Simulation summary

Within r2SCAN meta-GGA, ordered FeSn₀.₈Si₀.₂ [P4/mmm, tetragonal] is found to have a density of states within about 0.2 eV of the Fermi level of 0.618 states/eV per atom, a spin polarisation near the Fermi level of -46.92 % and a largest spin moment on one atom of 1.795 μB.
Within r2SCAN meta-GGA, Zr2TiRh3 [Immm] (+4.5% uniaxial strain along [001], other dimensions held) is found to have a density of states within about 0.2 eV of the Fermi level of 0.412 states/eV per atom and a uniaxial stress, positive in tension of 10.20 GPa.
Within r2SCAN meta-GGA, BHf₄P₃ [Pm-3m, cubic] is found to have a density of states within about 0.2 eV of the Fermi level of 0.321 states/eV per atom.
NbVRh6 [P-6m2] (on the lattice of NbVNi6) was studied in DFT-LDA, where its density of states within about 0.2 eV of the Fermi level equals 0.479 states/eV per atom.
Within r2SCAN meta-GGA, B2 MnNi (-0.5% biaxial strain in the (001) plane) is found to have a density of states within about 0.2 eV of the Fermi level of 0.520 states/eV per atom, a mean Fermi velocity of 4.202 10⁵ m/s, a spin polarisation near the Fermi level of -38.51 %, a largest spin moment on one atom of 3.877 μB, an orbital moment of the most magnetic element of 0.002 μB and an energy relative to the unstrained cell of 0.402 meV/atom.
Within DFT (PBEsol), Co₃V [I4/mmm, tetragonal] is found to have a density of states within about 0.2 eV of the Fermi level of 1.145 states/eV per atom, a mean Fermi velocity of 2.347 10⁵ m/s, a spin polarisation near the Fermi level of -22.28 %, a shear modulus (Hill average) of 126.6 GPa, a Young's modulus (Hill average) of 321.8 GPa and an elastic constant C11 of 336.1 GPa.
CoMnZn₄ [Immm, orthorhombic] was studied in r2SCAN meta-GGA, where its density of states within about 0.2 eV of the Fermi level equals 0.343 states/eV per atom, its spin polarisation near the Fermi level equals -32.56 % and its largest spin moment on one atom equals 3.825 μB.
CaMgPd₂Si₂ [P-3m1, trigonal] (+1% uniaxial strain along [11-20]) was studied in SCAN+rVV10, where its density of states within about 0.2 eV of the Fermi level equals 0.380 states/eV per atom.
Co3Mo2Al [P4/mmm] was studied in DFT-LDA, where its density of states within about 0.2 eV of the Fermi level equals 0.516 states/eV per atom.
hcp elemental ruthenium [P6₃/mmc, hexagonal] (+0.75% uniaxial strain along [11-20]) was studied in OFR2, where its density of states within about 0.2 eV of the Fermi level equals 0.806 states/eV per atom, its mean Fermi velocity equals 6.478 10⁵ m/s, its energy relative to the unstrained cell equals 1.101 meV/atom and its uniaxial stress, positive in tension equals 3.854 GPa.
Within DFT-LDA, As₃B₂In₂Sb [Fmm2, orthorhombic] is found to have a density of states within about 0.2 eV of the Fermi level of 0.056 states/eV per atom.
Within DFT (PBEsol), Y2AsTe [R-3m] (remark: doubtful) is found to have a density of states within about 0.2 eV of the Fermi level of 0.371 states/eV per atom and a mean Fermi velocity of 6.215 10⁵ m/s.
Within DFT (PBEsol), BiS₃Sb₃Te₃ [Imm2, orthorhombic] (at 4 GPa) is found to have a density of states within about 0.2 eV of the Fermi level of 0.489 states/eV per atom.
BiIn₂Sb [P2₁/m, monoclinic] (-0.75% biaxial strain in the (100) plane) was studied in MS-PBEl (remark: doubtful), where its density of states within about 0.2 eV of the Fermi level equals 0.268 states/eV per atom.
Within r2SCAN meta-GGA, MoCuAl2 [P4/mmm] (-2.4% biaxial strain in the (100) plane) is found to have a density of states within about 0.2 eV of the Fermi level of 0.575 states/eV per atom, a mean Fermi velocity of 3.766 10⁵ m/s, an energy relative to the unstrained cell of 10.83 meV/atom and a mean in-plane stress, positive in tension of -5.814 GPa.
Al2B2NAs3 [Amm2] (on the lattice of Ga2B2NAs3) was studied in optB88-vdW, where its density of states within about 0.2 eV of the Fermi level equals 0.140 states/eV per atom.